an isolated pair of neutral Li and Pt atoms, lowest electronic state found, head-on collision, by centre-of-mass energy
functional: scalar-relativistic CCSD(T)
remark: not checked against measurements
distance of closest approach (at 300 eV): 0.538 Å
distance of closest approach (at 1000 eV): 0.3551 Å
distance of closest approach (at 3000 eV): 0.2225 Å

Si–Te pair (neutral atoms, isolated), lowest state found, impact parameter b = 0, vs. E_cm
functional: scalar-relativistic Hartree-Fock
remark: not checked against measurements
distance of closest approach (at 1 eV): 1.844 Å
distance of closest approach (at 3 eV): 1.767 Å
distance of closest approach (at 10 eV): 1.602 Å
distance of closest approach (at 30 eV): 1.371 Å
distance of closest approach (at 100 eV): 1.059 Å
distance of closest approach (at 300 eV): 0.804 Å

Sc–Nb pair (neutral atoms, isolated), lowest state found, impact parameter b = 0, vs. E_cm
functional: scalar-relativistic ωB97M-V
remark: not checked against measurements
distance of closest approach (at 1 eV): 1.743 Å
distance of closest approach (at 3 eV): 1.645 Å
distance of closest approach (at 10 eV): 1.484 Å
distance of closest approach (at 30 eV): 1.288 Å
distance of closest approach (at 100 eV): 1.035 Å
distance of closest approach (at 300 eV): 0.806 Å

Ar–As pair (neutral atoms, isolated), lowest state found, impact parameter b = 0, vs. E_cm
functional: scalar-relativistic PBE0
remark: not checked against measurements
distance of closest approach (at 1000 eV): 0.523 Å
distance of closest approach (at 3000 eV): 0.3491 Å

Cr–As pair (neutral atoms, isolated), lowest state found, impact parameter b = 0, vs. E_cm
functional: scalar-relativistic CCSD(T)
remark: not checked against measurements
distance of closest approach (at 1 eV): 1.776 Å
distance of closest approach (at 3 eV): 1.680 Å
distance of closest approach (at 30 eV): 1.276 Å
distance of closest approach (at 100 eV): 1.012 Å
distance of closest approach (at 300 eV): 0.776 Å
distance of closest approach (at 1000 eV): 0.541 Å

Cl–Ir pair (neutral atoms, isolated), lowest state found, impact parameter b = 0, vs. E_cm
functional: scalar-relativistic Hartree-Fock
remark: not checked against measurements
distance of closest approach (at 300 eV): 0.836 Å
distance of closest approach (at 1000 eV): 0.599 Å
distance of closest approach (at 3000 eV): 0.4232 Å

Ga–Rh pair (neutral atoms, isolated), lowest state found, impact parameter b = 0, vs. E_cm
functional: scalar-relativistic CCSD(T)
remark: not checked against measurements
distance of closest approach (at 1 eV): 1.730 Å
distance of closest approach (at 3 eV): 1.662 Å
distance of closest approach (at 10 eV): 1.518 Å
distance of closest approach (at 30 eV): 1.329 Å
distance of closest approach (at 100 eV): 1.084 Å
distance of closest approach (at 300 eV): 0.847 Å

single gas-phase pair of neutral H atoms, lowest state found, impact parameter b = 0, vs. E_cm
functional: scalar-relativistic LDA
remark: not checked against measurements
distance of closest approach (at 1 eV): 0.3949 Å
distance of closest approach (at 3 eV): 0.3615 Å
distance of closest approach (at 10 eV): 0.2878 Å
distance of closest approach (at 30 eV): 0.1935 Å
distance of closest approach (at 100 eV): 0.0968 Å

an isolated pair of neutral Ar and Os atoms, lowest electronic state found, head-on collision, by centre-of-mass energy
functional: scalar-relativistic Hartree-Fock
remark: not checked against measurements
distance of closest approach (at 300 eV): 0.844 Å
distance of closest approach (at 1000 eV): 0.606 Å
distance of closest approach (at 3000 eV): 0.428 Å

an isolated pair of neutral K and Ti atoms, lowest electronic state found, head-on collision, by centre-of-mass energy
functional: scalar-relativistic PBE0
remark: not checked against measurements
distance of closest approach (at 1 eV): 2.166 Å
distance of closest approach (at 3 eV): 1.871 Å
distance of closest approach (at 10 eV): 1.557 Å
distance of closest approach (at 30 eV): 1.269 Å
distance of closest approach (at 100 eV): 0.952 Å
distance of closest approach (at 300 eV): 0.715 Å

an isolated pair of neutral Ge and Y atoms, lowest electronic state found, head-on collision, by centre-of-mass energy
functional: scalar-relativistic MP2
remark: not checked against measurements; less sure, as one determinant describes the pair poorly
distance of closest approach (at 10 eV): 1.629 Å

Cl–Co pair (neutral atoms, isolated), lowest state found, impact parameter b = 0, vs. E_cm
functional: scalar-relativistic Hartree-Fock
remark: not checked against measurements
distance of closest approach (at 1 eV): 1.688 Å
distance of closest approach (at 3 eV): 1.614 Å
distance of closest approach (at 10 eV): 1.436 Å
distance of closest approach (at 30 eV): 1.189 Å
distance of closest approach (at 100 eV): 0.897 Å
distance of closest approach (at 300 eV): 0.690 Å

Sc–I pair (neutral atoms, isolated), lowest state found, impact parameter b = 0, vs. E_cm
functional: scalar-relativistic PBE0
remark: not checked against measurements
distance of closest approach (at 1000 eV): 0.610 Å
distance of closest approach (at 3000 eV): 0.4222 Å

an isolated pair of neutral Si and Ba atoms, lowest electronic state found, head-on collision, by centre-of-mass energy
functional: scalar-relativistic r²SCAN
remark: not checked against measurements
distance of closest approach (at 1 eV): 2.020 Å
distance of closest approach (at 3 eV): 1.892 Å
distance of closest approach (at 10 eV): 1.675 Å
distance of closest approach (at 30 eV): 1.427 Å
distance of closest approach (at 100 eV): 1.117 Å
distance of closest approach (at 300 eV): 0.815 Å

Nb–Au pair (neutral atoms, isolated), lowest state found, impact parameter b = 0, vs. E_cm
functional: scalar-relativistic ωB97M-V
remark: not checked against measurements
distance of closest approach (at 1 eV): 1.982 Å
distance of closest approach (at 3 eV): 1.884 Å
distance of closest approach (at 10 eV): 1.694 Å
distance of closest approach (at 30 eV): 1.466 Å
distance of closest approach (at 100 eV): 1.200 Å
distance of closest approach (at 300 eV): 0.967 Å

Te–Xe pair (neutral atoms, isolated), lowest state found, impact parameter b = 0, vs. E_cm
functional: scalar-relativistic CCSD(T)
remark: not checked against measurements
distance of closest approach (at 1 eV): 2.694 Å
distance of closest approach (at 3 eV): 2.283 Å
distance of closest approach (at 10 eV): 1.962 Å
distance of closest approach (at 30 eV): 1.663 Å
distance of closest approach (at 100 eV): 1.320 Å
distance of closest approach (at 300 eV): 1.028 Å

H–P pair (neutral atoms, isolated), lowest state found, impact parameter b = 0, vs. E_cm
functional: scalar-relativistic MP2
remark: not checked against measurements
distance of closest approach (at 1000 eV): 0.1138 Å
distance of closest approach (at 3000 eV): 0.0518 Å

Ca–Rb pair (neutral atoms, isolated), lowest state found, impact parameter b = 0, vs. E_cm
functional: scalar-relativistic r²SCAN
remark: not checked against measurements
distance of closest approach (at 1000 eV): 0.550 Å
distance of closest approach (at 3000 eV): 0.3789 Å

Ru–Te pair (neutral atoms, isolated), lowest state found, impact parameter b = 0, vs. E_cm
functional: scalar-relativistic LDA
remark: not checked against measurements
distance of closest approach (at 1 eV): 1.843 Å
distance of closest approach (at 3 eV): 1.782 Å
distance of closest approach (at 10 eV): 1.651 Å
distance of closest approach (at 30 eV): 1.467 Å
distance of closest approach (at 100 eV): 1.214 Å
distance of closest approach (at 300 eV): 0.963 Å

Co–Sn pair (neutral atoms, isolated), lowest state found, impact parameter b = 0, vs. E_cm
functional: scalar-relativistic Hartree-Fock
remark: not checked against measurements
distance of closest approach (at 1 eV): 2.146 Å
distance of closest approach (at 3 eV): 1.965 Å
distance of closest approach (at 10 eV): 1.685 Å
distance of closest approach (at 30 eV): 1.400 Å
distance of closest approach (at 100 eV): 1.113 Å
distance of closest approach (at 300 eV): 0.859 Å

S–Fe pair (neutral atoms, isolated), lowest state found, impact parameter b = 0, vs. E_cm
functional: scalar-relativistic LDA
remark: not checked against measurements
distance of closest approach (at 1000 eV): 0.4663 Å
distance of closest approach (at 3000 eV): 0.3112 Å

He–Ga pair (neutral atoms, isolated), lowest state found, impact parameter b = 0, vs. E_cm
functional: scalar-relativistic CCSD(T)
remark: not checked against measurements
distance of closest approach (at 1 eV): 1.741 Å
distance of closest approach (at 3 eV): 1.386 Å
distance of closest approach (at 10 eV): 1.063 Å
distance of closest approach (at 30 eV): 0.817 Å
distance of closest approach (at 100 eV): 0.569 Å
distance of closest approach (at 300 eV): 0.3747 Å

K–Tc pair (neutral atoms, isolated), lowest state found, impact parameter b = 0, vs. E_cm
functional: scalar-relativistic CCSD(T)
remark: not checked against measurements
distance of closest approach (at 3000 eV): 0.3885 Å

C–Mg pair (neutral atoms, isolated), lowest state found, impact parameter b = 0, vs. E_cm
functional: scalar-relativistic MP2
remark: not checked against measurements
distance of closest approach (at 1000 eV): 0.2705 Å
distance of closest approach (at 3000 eV): 0.1469 Å

F–Au pair (neutral atoms, isolated), lowest state found, impact parameter b = 0, vs. E_cm
functional: scalar-relativistic LDA
remark: not checked against measurements
distance of closest approach (at 1 eV): 1.459 Å
distance of closest approach (at 3 eV): 1.412 Å
distance of closest approach (at 10 eV): 1.303 Å
distance of closest approach (at 30 eV): 1.147 Å
distance of closest approach (at 100 eV): 0.930 Å
distance of closest approach (at 300 eV): 0.718 Å

an isolated pair of neutral Sc and As atoms, lowest electronic state found, head-on collision, by centre-of-mass energy
functional: scalar-relativistic r²SCAN
remark: not checked against measurements
distance of closest approach (at 1 eV): 1.788 Å
distance of closest approach (at 3 eV): 1.706 Å
distance of closest approach (at 10 eV): 1.529 Å
distance of closest approach (at 30 eV): 1.296 Å
distance of closest approach (at 100 eV): 1.021 Å
distance of closest approach (at 300 eV): 0.768 Å

an isolated pair of neutral Be and Ag atoms, lowest electronic state found, head-on collision, by centre-of-mass energy
functional: scalar-relativistic LDA
remark: not checked against measurements
distance of closest approach (at 1 eV): 1.536 Å
distance of closest approach (at 3 eV): 1.427 Å
distance of closest approach (at 10 eV): 1.228 Å
distance of closest approach (at 30 eV): 1.010 Å
distance of closest approach (at 100 eV): 0.772 Å
distance of closest approach (at 300 eV): 0.556 Å

H–V pair (neutral atoms, isolated), lowest state found, impact parameter b = 0, vs. E_cm
functional: scalar-relativistic PBE0
remark: not checked against measurements
distance of closest approach (at 1000 eV): 0.1444 Å
distance of closest approach (at 3000 eV): 0.0697 Å

Mg–As pair (neutral atoms, isolated), lowest state found, impact parameter b = 0, vs. E_cm
functional: scalar-relativistic CCSD(T)
remark: not checked against measurements
distance of closest approach (at 1000 eV): 0.4617 Å
distance of closest approach (at 3000 eV): 0.3054 Å

Se–Au pair (neutral atoms, isolated), lowest state found, impact parameter b = 0, vs. E_cm
functional: scalar-relativistic PBE0
remark: not checked against measurements
distance of closest approach (at 1 eV): 1.842 Å
distance of closest approach (at 3 eV): 1.764 Å
distance of closest approach (at 10 eV): 1.612 Å
distance of closest approach (at 30 eV): 1.413 Å
distance of closest approach (at 100 eV): 1.164 Å
distance of closest approach (at 300 eV): 0.934 Å

In–Te pair (neutral atoms, isolated), lowest state found, impact parameter b = 0, vs. E_cm
functional: scalar-relativistic CCSD(T)
remark: not checked against measurements
distance of closest approach (at 1 eV): 2.033 Å
distance of closest approach (at 3 eV): 1.940 Å
distance of closest approach (at 10 eV): 1.757 Å
distance of closest approach (at 30 eV): 1.523 Å
distance of closest approach (at 100 eV): 1.242 Å
distance of closest approach (at 300 eV): 0.997 Å

Cr–Fe pair (neutral atoms, isolated), lowest state found, impact parameter b = 0, vs. E_cm
functional: scalar-relativistic ωB97M-V
remark: not checked against measurements
distance of closest approach (at 1000 eV): 0.510 Å
distance of closest approach (at 3000 eV): 0.3499 Å